Calculated properties

ordered In₀.₂₅Ga₀.₅Al₀.₂₅Sb (space group C2/m, no. 12)
functional: DFT-PBEsol
remark: without LO-TO splitting
top zone-centre optical mode: 221 cm^-1

Co₂Ni₃Cu (space group P4/mmm, no. 123)
functional: DFT-PBEsol
net magnetic moment μ: 0.8 μ_B/atom

HfTe₂S (space group P2₁/m, no. 11)
functional: mBEEF
density of electronic states g(E) within roughly 0.2 eV on either side of the Fermi level: 0.218 states/eV per atom

Lu₂S₃ (space group Pnma, no. 62)
functional: PBEsol+D3(BJ)
remark: doubtful: it includes the strain energy of another functional's geometry
enthalpy of formation: -2.2 eV atom⁻¹

GaAlAs2Sb4 (space group Cm)
functional: hybrid DFT (HSE06)
calculated Eg: 0.0 eV

AgPd₃Al₃ (space group Imm2, no. 44)
functional: DFT (r2SCAN)
enthalpy of formation: -0.6 eV atom⁻¹

chalcopyrite CdSnAs₂ (space group I-42d, no. 122)
functional: hybrid DFT (HSE06)
average volume per atom: 28 Å^3/atom

Lu2VAsO8 (space group I-4m2)
functional: DFT (r2SCAN)
highest Gamma-point phonon wavenumber of the calculated cell: 918.9 cm^-1

InPbCrF₆ (space group P3, no. 143)
functional: DD-r²SCANH
net magnetic moment μ: 0.3 μ_B/atom

MgIrCuGa (space group F-43m, no. 216)
functional: BLYP
density of electronic states g(E) within roughly 0.2 eV on either side of the Fermi level: 0.401 states/eV per atom
Fermi-surface average of vF: 7.529 10⁵ m/s

Mg₂Au₃Zn₃ (space group Amm2, no. 38)
functional: DFT-PBEsol
density of electronic states g(E) within roughly 0.2 eV on either side of the Fermi level: 0.227 states/eV per atom

CoN (space group F-43m), at 12 GPa
functional: hybrid DFT (HSE06)
average volume per atom: 9 Å^3/atom